DFT results

| Crystal | Symmetry | Theory | Result |
|---|---|---|---|
| BaRhSn | C2/m | r²SCAN | principal EFG component V_zz at the Ba site -5.48 ×10²¹ V/m²; Ba quadrupolar asymmetry parameter η_Q 0.41; magnitude of e²qQ/h at the Ba site 31.3 MHz; highest-frequency Ba NQR line 16.1 MHz; principal EFG component V_zz at the Rh site 9.22 ×10²¹ V/m²; Rh quadrupolar asymmetry parameter η_Q 0.48 |
| RbVSbI6 | #149 | r2SCAN+U+rVV10 | principal EFG component V_zz at the I site 31.4 ×10²¹ V/m²; I quadrupolar asymmetry parameter η_Q 0.99; magnitude of e²qQ/h at the I site 523 MHz; highest-frequency I NQR line 139 MHz |
| Sr2Ag3ZnGa4 | #115 | r²SCAN | principal EFG component V_zz at the Sr site 1.92 ×10²¹ V/m²; Sr quadrupolar asymmetry parameter η_Q 0.12; magnitude of e²qQ/h at the Sr site 14.2 MHz; highest-frequency Sr NQR line 2.36 MHz |
| Cr4V2O9 | P-3c1 | r2SCAN+U | principal EFG component V_zz at the V site 8.44 ×10²¹ V/m²; V quadrupolar asymmetry parameter η_Q 0.00; magnitude of e²qQ/h at the V site 10.6 MHz; highest-frequency V NQR line 2.27 MHz |
| Ag2Pd3O8 | #12 | r²SCAN | principal EFG component V_zz at the Ag site -7.52 ×10²¹ V/m²; Ag quadrupolar asymmetry parameter η_Q 0.03 |
| RaLaCuS3 | #63 | r2SCAN+rVV10 | principal EFG component V_zz at the Ra site 5.26 ×10²¹ V/m²; Ra quadrupolar asymmetry parameter η_Q 0.99; principal EFG component V_zz at the La site 4.59 ×10²¹ V/m²; La quadrupolar asymmetry parameter η_Q 0.45; magnitude of e²qQ/h at the La site 22.9 MHz; highest-frequency La NQR line 4.79 MHz |
| ThZn3Ga | #107 | r²SCAN | principal EFG component V_zz at the Th site 16.3 ×10²¹ V/m²; Th quadrupolar asymmetry parameter η_Q 0.00; magnitude of e²qQ/h at the Th site 1229 MHz; highest-frequency Th NQR line 369 MHz; principal EFG component V_zz at the Ga site 2.21 ×10²¹ V/m²; Ga quadrupolar asymmetry parameter η_Q 0.00 |
| Mn3FeAs4 | #10 | r²SCAN | principal EFG component V_zz at the Fe site -6.05 ×10²¹ V/m²; Fe quadrupolar asymmetry parameter η_Q 0.83 |
| Li3AmS3 | #148 | r²SCAN | principal EFG component V_zz at the Li site -0.04 ×10²¹ V/m²; principal EFG component V_zz at the S site -1.91 ×10²¹ V/m²; S quadrupolar asymmetry parameter η_Q 0.40; magnitude of e²qQ/h at the S site 3.20 MHz; highest-frequency S NQR line 1.64 MHz |
| HfNi2Al5 | I4/mmm | r²SCAN | principal EFG component V_zz at the Hf site -4.59 ×10²¹ V/m²; Hf quadrupolar asymmetry parameter η_Q 0.00; magnitude of e²qQ/h at the Hf site 374 MHz; highest-frequency Hf NQR line 80.2 MHz; principal EFG component V_zz at the Ni site -0.89 ×10²¹ V/m²; Ni quadrupolar asymmetry parameter η_Q 0.00 |
| CsCoIO6 | #149 | r²SCAN | principal EFG component V_zz at the Cs site -17.4 ×10²¹ V/m²; Cs quadrupolar asymmetry parameter η_Q 0.04; magnitude of e²qQ/h at the Cs site 1.45 MHz; highest-frequency Cs NQR line 0.310 MHz; principal EFG component V_zz at the Co site -13.7 ×10²¹ V/m²; Co quadrupolar asymmetry parameter η_Q 0.25 |
| AgSnIrS3 | #63 | r²SCAN | principal EFG component V_zz at the Ag site 10.6 ×10²¹ V/m²; Ag quadrupolar asymmetry parameter η_Q 0.94; principal EFG component V_zz at the Sn site -22.3 ×10²¹ V/m²; Sn quadrupolar asymmetry parameter η_Q 0.14 |